At the CHGNet 0.3.0 (machine-learned potential) level, ZrSi₂O₆ (space group C222) (+1.5% biaxial strain in the (001) plane) shows a mean atomic volume of 17.7 Å^3/atom.
According to PW91, TiTa₂CN₂ (space group Cm) (remark: doubtful: it includes the strain energy of another functional's geometry) has a formation energy of -0.93 eV atom⁻¹.
At the DFT-PBEsol level, ZrSi (space group Pm3̄m) shows a N(E) within ~0.4 eV of EF of 1.226 states/eV per atom and a total-energy difference E − E_Cmmm of 214.1 meV per atom.
According to DFT-PBEsol, Cd₄SSe₂Te (space group Pm) has a lowest optical-branch frequency at the BZ center (negative for an imaginary mode) of 28.54 cm⁻¹.